We ran r2SCAN+rVV10 on yttrium and hydrogen co-doped monoclinic ZrO2 (P21/c) with cation-site and anion-site dopant fractions of 6.25% and 3.12% respectively (relaxed lattice parameters and positions (zero stress), one Zr30Y2O62H2 SQS, no configurational averaging) (remark: not checked against measurements) and found that its total energy relative to the ferroelectric orthorhombic phase (Pca21) is -27.3 meV per formula unit.